Computed values

Formula & Symmetry & Case & Functional & Remark & Highest optical phonon frequency at Γ [cm⁻¹] \\
\hline
ScGeSbTe4 & R3m & - & r2SCAN+rVV10 & without LO-TO splitting & 245 \\
CuF3 & C2/m & -2.4% biaxial strain in the (001) plane, other dimensions held & rVV10 & without LO-TO splitting & 486 \\
SnI2 & P3m1 & +3.38% shear strain between [0001] and [1-100] & r2SCAN+rVV10 & without LO-TO splitting & 152 \\
Li2ZnSi & F-43m & - & GGA-PBEsol & without LO-TO splitting & 407 \\
LaIBr2 & Cmc2_1 & -1% uniaxial strain along [100] & r2SCAN+D3(BJ) & without LO-TO splitting & 169 \\
ordered GaP0.8Sb0.2 & R3m & at 4.5 GPa & GGA-PBEsol & without LO-TO splitting & 391 \\
La2GaFeO6 & R-3 & - & SevenNet-l3i5 (machine-learned potential) & not the ground state; without LO-TO splitting & 633 \\
CdSnSb2 & I-42d & -2.4% biaxial strain in the (100) plane & r²SCAN & without LO-TO splitting & 185 \\
TeAsBr & P6_3mc & - & rVV10 & without LO-TO splitting & 224 \\
ordered Sn0.6Si0.3Ge0.1 & R3m & -1% uniaxial strain along [11-20] & GGA-PBEsol & without LO-TO splitting & 356 \\
InAl5P3Bi3 & P3m1 & - & PET-MAD-S 1.6 (machine-learned potential) & without LO-TO splitting & 413 \\
Sc3Sb2Se & Immm & -3.6% uniaxial strain along [100], other dimensions held & HSE & without LO-TO splitting & 265 \\
CsMgSb & P4/nmm & - & r²SCAN & without LO-TO splitting & 256 \\
MoCo2 & Immm & - & r²SCAN & doubtful; without LO-TO splitting & 251 \\
ordered AgCl0.75Br0.25 & I-42m & +1.5% uniaxial strain along [001] & r2SCAN+D3(BJ)-ATM & without LO-TO splitting & 203 \\
Rb2BiOF5 & I4mm & - & GGA-PBEsol & without LO-TO splitting & 671 \\